The reaction Hf(MeCp)2Me2 → C14H19Hf* + H* (by C-H scission; Hf(MeCp)2Me2 = dimethylbis(methylcyclopentadienyl)hafnium) at a full inhibitor layer of (dimethylamino)trimethylsilane (bound by SiMe3(NMe2) → SiC5H14N* + ½ H2; 1.9 per nm²) on bare Ru(0001) (1.57 nm² cell) was studied in r2SCAN+rVV10 (remark: the inhibitors move aside, over an unknown barrier), where its Bader charge of the reacting Ru atom at the transition state equals 0.07 e, its Bader charge of the reacting C atom at the transition state equals -0.24 e and its Bader charge of the reacting H atom at the transition state equals -0.04 e.